{"compound": "GePN3", "space_group": "Amm2", "method": "GW (G₀W₀@PBE)", "calculated direct band gap [eV]": 2.439}
{"compound": "ordered Ge0.25Si0.75", "space_group": "Pmn21", "system": "+1.5% biaxial strain in the (001) plane, other dimensions held", "method": "HSE06@PBE", "calculated direct band gap [eV]": 1.085}
{"compound": "AuAg3Cl4", "space_group": "P-43m", "method": "GFN1-xTB (tight binding)", "calculated direct band gap [eV]": 1.893}
{"compound": "Heusler SnFe2Ti", "space_group": "Fm-3m", "system": "-1.5% biaxial strain in the (001) plane, other dimensions held", "method": "r2SCAN", "calculated direct band gap [eV]": 0.375}